Computed values

With DFT (r2SCAN), we obtain for Ca2IrCuAl4 in Amm2 an electric field gradient (EFG) V_zz at iridium nuclei of 16.7 ×10²¹ V/m², a η of the EFG at Ir of 0.22, an Ir NQCC (absolute value) of 330 MHz, a position of the highest-frequency peak in the iridium NQR spectrum of 166 MHz and a η of the EFG at Cu of 0.04.
With r2SCAN + spin-orbit coupling, we obtain for BaLa2Ni9 in R-3m, No. 166 a μ_orb of Ba (spins ∥ c) of -0.003 Bohr magnetons and a Ba orbital moment for magnetization along the a axis of -0.001 Bohr magnetons.